Simulation summary

According to r²SCAN, Bi2Te3-type In2Te3 in R-3m (r2SCAN structure) (remark: without dispersion, so weakly bound layers or chains may lie too far apart) has a ρ₀λ product along a (constant mean free path approximation) of 91.9 ×10⁻¹⁶ Ω m², a c-axis ρ₀λ figure of merit in the constant-mean-free-path approximation of 38.6 ×10⁻¹⁶ Ω m² and a product of bulk resistivity and electron mean free path ρ0λ (constant λ, conductivity averaged over directions) of 62.9 ×10⁻¹⁶ Ω m². According to r2SCAN+SOC, CuLaPb in P63/mmc (at the r2SCAN equilibrium geometry) has a ρ₀λ product along a (constant mean free path approximation) of 51.1 ×10⁻¹⁶ Ω m², a c-axis ρ₀λ figure of merit in the constant-mean-free-path approximation of 116 ×10⁻¹⁶ Ω m² and a product of bulk resistivity and electron mean free path ρ0λ (constant λ, conductivity averaged over directions) of 62.8 ×10⁻¹⁶ Ω m². At the r2SCAN+SOC level, Au2Sn2Sr in P4/nmm (at the r2SCAN equilibrium geometry) shows a ρ₀λ product along a (constant mean free path approximation) of 13.9 ×10⁻¹⁶ Ω m², a c-axis ρ₀λ figure of merit in the constant-mean-free-path approximation of 26.8 ×10⁻¹⁶ Ω m² and a product of bulk resistivity and electron mean free path ρ0λ (constant λ, conductivity averaged over directions) of 16.5 ×10⁻¹⁶ Ω m². At the r2SCAN+SOC level, LuNiAl4 in Cmcm (r2SCAN structure, axes a < c < b) shows a ρ₀λ product along a (constant mean free path approximation) of 11.8 ×10⁻¹⁶ Ω m², a resistivity–mean free path product for transport along b, constant-λ approximation of 37.5 ×10⁻¹⁶ Ω m², a c-axis ρ₀λ figure of merit in the constant-mean-free-path approximation of 14.4 ×10⁻¹⁶ Ω m² and a product of bulk resistivity and electron mean free path ρ0λ (constant λ, conductivity averaged over directions) of 16.6 ×10⁻¹⁶ Ω m². According to r²SCAN, Nb5P4Pd4 in I4/m (at the r2SCAN equilibrium geometry) has a ρ₀λ product along a (constant mean free path approximation) of 23.9 ×10⁻¹⁶ Ω m², a c-axis ρ₀λ figure of merit in the constant-mean-free-path approximation of 22.3 ×10⁻¹⁶ Ω m² and a product of bulk resistivity and electron mean free path ρ0λ (constant λ, conductivity averaged over directions) of 23.4 ×10⁻¹⁶ Ω m². According to r2SCAN+SOC, AgCdSb in F-43m (at the r2SCAN equilibrium geometry) (remark: without dispersion, so weakly bound layers or chains may lie too far apart) has a resistivity–mean free path product, constant-λ approximation of 19.7 ×10⁻¹⁶ Ω m². According to r2SCAN+SOC, GeIr in Pnma (after r2SCAN structural relaxation, unit cell with b < a < c) has a ρ₀λ product along a (constant mean free path approximation) of 18.6 ×10⁻¹⁶ Ω m², a resistivity–mean free path product for transport along b, constant-λ approximation of 8.17 ×10⁻¹⁶ Ω m², a c-axis ρ₀λ figure of merit in the constant-mean-free-path approximation of 13.1 ×10⁻¹⁶ Ω m² and a product of bulk resistivity and electron mean free path ρ0λ (constant λ, conductivity averaged over directions) of 11.9 ×10⁻¹⁶ Ω m². At the r²SCAN level, CoPZr in Pnma (after r2SCAN structural relaxation, unit cell with b < a < c) shows a ρ₀λ product along a (constant mean free path approximation) of 180 ×10⁻¹⁶ Ω m², a resistivity–mean free path product for transport along b, constant-λ approximation of 91.5 ×10⁻¹⁶ Ω m², a c-axis ρ₀λ figure of merit in the constant-mean-free-path approximation of 126 ×10⁻¹⁶ Ω m² and a product of bulk resistivity and electron mean free path ρ0λ (constant λ, conductivity averaged over directions) of 123 ×10⁻¹⁶ Ω m². According to r2SCAN+SOC, D023-Ga3Zr (at the r2SCAN equilibrium geometry) has a ρ₀λ product along a (constant mean free path approximation) of 15.2 ×10⁻¹⁶ Ω m², a c-axis ρ₀λ figure of merit in the constant-mean-free-path approximation of 32.0 ×10⁻¹⁶ Ω m² and a product of bulk resistivity and electron mean free path ρ0λ (constant λ, conductivity averaged over directions) of 18.4 ×10⁻¹⁶ Ω m². According to r²SCAN, PtHg4 in Im-3m (r2SCAN structure) has a resistivity–mean free path product, constant-λ approximation of 33.1 ×10⁻¹⁶ Ω m². At the HSE06 level, BCaNi4 in P6/mmm (at the r2SCAN equilibrium geometry) shows a ρ₀λ product along a (constant mean free path approximation) of 17.8 ×10⁻¹⁶ Ω m², a c-axis ρ₀λ figure of merit in the constant-mean-free-path approximation of 18.1 ×10⁻¹⁶ Ω m² and a product of bulk resistivity and electron mean free path ρ0λ (constant λ, conductivity averaged over directions) of 17.9 ×10⁻¹⁶ Ω m². According to LAK, D019 Ir3Mo (remark: not checked against measurements) has a ρ₀λ product along a (constant mean free path approximation) of 9.75 ×10⁻¹⁶ Ω m², a c-axis ρ₀λ figure of merit in the constant-mean-free-path approximation of 8.57 ×10⁻¹⁶ Ω m² and a ρλ averaged over directions at constant λ of 9.32 ×10⁻¹⁶ Ω m². According to LAK, Al4Ca in I4/mmm (r2SCAN structure) has a ρ₀λ product along a (constant mean free path approximation) of 15.8 ×10⁻¹⁶ Ω m², a c-axis ρ₀λ figure of merit in the constant-mean-free-path approximation of 38.1 ×10⁻¹⁶ Ω m² and a product of bulk resistivity and electron mean free path ρ0λ (constant λ, conductivity averaged over directions) of 19.6 ×10⁻¹⁶ Ω m². According to GGA-PBEsol, Zr3Cu4Si2 in P-62m (r2SCAN structure) has a ρ₀λ product along a (constant mean free path approximation) of 32.6 ×10⁻¹⁶ Ω m², a c-axis ρ₀λ figure of merit in the constant-mean-free-path approximation of 31.2 ×10⁻¹⁶ Ω m² and a product of bulk resistivity and electron mean free path ρ0λ (constant λ, conductivity averaged over directions) of 32.1 ×10⁻¹⁶ Ω m². At the r²SCAN level, Td-IrNbTe4 (crystal structure from r²SCAN, cell edges a, b, c in order of increasing length) (remark: without dispersion, so weakly bound layers or chains may lie too far apart; its Fermi surface is small, so slight doping could change this greatly) shows a ρ₀λ product along a (constant mean free path approximation) of 79.5 ×10⁻¹⁶ Ω m², a resistivity–mean free path product for transport along b, constant-λ approximation of 645 ×10⁻¹⁶ Ω m², a c-axis ρ₀λ figure of merit in the constant-mean-free-path approximation of 269 ×10⁻¹⁶ Ω m² and a product of bulk resistivity and electron mean free path ρ0λ (constant λ, conductivity averaged over directions) of 168 ×10⁻¹⁶ Ω m². At the r²SCAN level, InLi2 in Cmcm (DFT-r2SCAN optimised structure, c0 < a0 < b0) shows a ρ₀λ product along a (constant mean free path approximation) of 16.1 ×10⁻¹⁶ Ω m², a resistivity–mean free path product for transport along b, constant-λ approximation of 22.1 ×10⁻¹⁶ Ω m², a c-axis ρ₀λ figure of merit in the constant-mean-free-path approximation of 12.1 ×10⁻¹⁶ Ω m² and a product of bulk resistivity and electron mean free path ρ0λ (constant λ, conductivity averaged over directions) of 15.8 ×10⁻¹⁶ Ω m². According to r2SCAN+SOC, CRe2 in P63/mmc (remark: not checked against measurements) has a ρ₀λ product along a (constant mean free path approximation) of 16.1 ×10⁻¹⁶ Ω m², a c-axis ρ₀λ figure of merit in the constant-mean-free-path approximation of 6.88 ×10⁻¹⁶ Ω m² and a ρλ averaged over directions at constant λ of 11.1 ×10⁻¹⁶ Ω m². According to LAK, NTi (at the r2SCAN equilibrium geometry) has a resistivity–mean free path product, constant-λ approximation of 6.00 ×10⁻¹⁶ Ω m². According to HSE06, 1T'-TaTe2 (r2SCAN-relaxed structure, b < c < a) (remark: without dispersion, so weakly bound layers or chains may lie too far apart) has a product of bulk resistivity and electron mean free path ρ0λ (constant λ, conductivity averaged over directions) of 39.2 ×10⁻¹⁶ Ω m². At the r2SCAN+SOC level, MoO6Rh2 in P42/mnm (at the r2SCAN equilibrium geometry) (remark: it has a gap, or nearly one, in some functional, so may be no metal) shows a ρ₀λ product along a (constant mean free path approximation) of 69.1 ×10⁻¹⁶ Ω m², a c-axis ρ₀λ figure of merit in the constant-mean-free-path approximation of 49.9 ×10⁻¹⁶ Ω m² and a product of bulk resistivity and electron mean free path ρ0λ (constant λ, conductivity averaged over directions) of 61.2 ×10⁻¹⁶ Ω m². According to HSE06, Li2AuTl in F-43m (r2SCAN structure) (remark: the lattice has imaginary phonons at 295 K in one or more functionals) has a resistivity–mean free path product, constant-λ approximation of 10.5 ×10⁻¹⁶ Ω m². According to r²SCAN, CaZn5 in P6/mmm (remark: not checked against measurements) has a ρ₀λ product along a (constant mean free path approximation) of 12.5 ×10⁻¹⁶ Ω m², a c-axis ρ₀λ figure of merit in the constant-mean-free-path approximation of 11.1 ×10⁻¹⁶ Ω m² and a ρλ averaged over directions at constant λ of 12.0 ×10⁻¹⁶ Ω m². At the r2SCAN+SOC level, B1 ScSe (at the r2SCAN equilibrium geometry) (remark: the lattice has imaginary phonons at 295 K in one or more functionals) shows a resistivity–mean free path product, constant-λ approximation of 9.59 ×10⁻¹⁶ Ω m². According to LAK, 1T-RhTe2 (at the r2SCAN equilibrium geometry) (remark: without dispersion, so weakly bound layers or chains may lie too far apart) has a ρ₀λ product along a (constant mean free path approximation) of 11.9 ×10⁻¹⁶ Ω m², a c-axis ρ₀λ figure of merit in the constant-mean-free-path approximation of 23.5 ×10⁻¹⁶ Ω m² and a product of bulk resistivity and electron mean free path ρ0λ (constant λ, conductivity averaged over directions) of 14.2 ×10⁻¹⁶ Ω m². At the r²SCAN level, orthorhombic B2Mo2Ni (crystal structure from r²SCAN, cell edges a, b, c in order of increasing length) shows a ρ₀λ product along a (constant mean free path approximation) of 18.0 ×10⁻¹⁶ Ω m², a resistivity–mean free path product for transport along b, constant-λ approximation of 15.6 ×10⁻¹⁶ Ω m², a c-axis ρ₀λ figure of merit in the constant-mean-free-path approximation of 17.8 ×10⁻¹⁶ Ω m² and a product of bulk resistivity and electron mean free path ρ0λ (constant λ, conductivity averaged over directions) of 17.0 ×10⁻¹⁶ Ω m². At the HSE06 level, L12 NbRh3 (at the r2SCAN equilibrium geometry) shows a resistivity–mean free path product, constant-λ approximation of 10.7 ×10⁻¹⁶ Ω m². At the GGA-PBEsol level, A15 Mo3Os in Pm-3n (r2SCAN structure) shows a resistivity–mean free path product, constant-λ approximation of 7.74 ×10⁻¹⁶ Ω m². According to r2SCAN+SOC, Lu5Si3 in P63/mcm (at the r2SCAN equilibrium geometry) has a ρ₀λ product along a (constant mean free path approximation) of 40.8 ×10⁻¹⁶ Ω m², a c-axis ρ₀λ figure of merit in the constant-mean-free-path approximation of 31.8 ×10⁻¹⁶ Ω m² and a product of bulk resistivity and electron mean free path ρ0λ (constant λ, conductivity averaged over directions) of 37.3 ×10⁻¹⁶ Ω m². At the GGA-PBEsol level, Rh5Ti3 in Pbam (DFT-r2SCAN optimised structure, c0 < a0 < b0) shows a ρ₀λ product along a (constant mean free path approximation) of 22.5 ×10⁻¹⁶ Ω m², a resistivity–mean free path product for transport along b, constant-λ approximation of 15.3 ×10⁻¹⁶ Ω m², a c-axis ρ₀λ figure of merit in the constant-mean-free-path approximation of 18.3 ×10⁻¹⁶ Ω m² and a product of bulk resistivity and electron mean free path ρ0λ (constant λ, conductivity averaged over directions) of 18.3 ×10⁻¹⁶ Ω m². At the GGA-PBEsol level, CaInPd in Pnma (after r2SCAN structural relaxation, unit cell with b < a < c) shows a ρ₀λ product along a (constant mean free path approximation) of 18.8 ×10⁻¹⁶ Ω m², a resistivity–mean free path product for transport along b, constant-λ approximation of 11.5 ×10⁻¹⁶ Ω m², a c-axis ρ₀λ figure of merit in the constant-mean-free-path approximation of 23.7 ×10⁻¹⁶ Ω m² and a product of bulk resistivity and electron mean free path ρ0λ (constant λ, conductivity averaged over directions) of 16.4 ×10⁻¹⁶ Ω m². At the LAK level, LaSn2 in Cmmm (r²SCAN geometry, a < c < b setting) shows a ρ₀λ product along a (constant mean free path approximation) of 15.3 ×10⁻¹⁶ Ω m², a resistivity–mean free path product for transport along b, constant-λ approximation of 28.3 ×10⁻¹⁶ Ω m², a c-axis ρ₀λ figure of merit in the constant-mean-free-path approximation of 19.8 ×10⁻¹⁶ Ω m² and a product of bulk resistivity and electron mean free path ρ0λ (constant λ, conductivity averaged over directions) of 19.9 ×10⁻¹⁶ Ω m². According to r²SCAN, B2CoW2 in Immm (crystal structure from r²SCAN, cell edges a, b, c in order of increasing length) has a ρ₀λ product along a (constant mean free path approximation) of 10.3 ×10⁻¹⁶ Ω m², a resistivity–mean free path product for transport along b, constant-λ approximation of 8.34 ×10⁻¹⁶ Ω m², a c-axis ρ₀λ figure of merit in the constant-mean-free-path approximation of 14.8 ×10⁻¹⁶ Ω m² and a product of bulk resistivity and electron mean free path ρ0λ (constant λ, conductivity averaged over directions) of 10.6 ×10⁻¹⁶ Ω m².